Calculated properties

compound	symmetry	case	method	remark	result
TiN	Fm-3m	cleavage through a sheet of C on N sites in the (100) plane, 2.79 C per nm² or 1 per 4 primitive cells of the plane, neutral cell, cut between atomic planes 2.12 Å apart, with Ti and N outermost on both sides	r2SCAN	-	decohesion stress at 2.2 Å opening without atomic relaxation 2.62 GPa
RuO2	#136	cleavage along the (100) plane, rutile-type structure, cut between atomic planes 0.50 Å apart, with O outermost on both sides	r2SCAN	alternating moments, which are left out, would lower it	decohesion stress at 0.15 Å opening without atomic relaxation 22.3 GPa; decohesion stress at 0.3 Å opening without atomic relaxation 33.7 GPa; decohesion stress at 0.45 Å opening without atomic relaxation 37.3 GPa; decohesion stress at 0.6 Å opening without atomic relaxation 36.1 GPa; decohesion stress at 0.8 Å opening without atomic relaxation 30.7 GPa; decohesion stress at 1.05 Å opening without atomic relaxation 22.2 GPa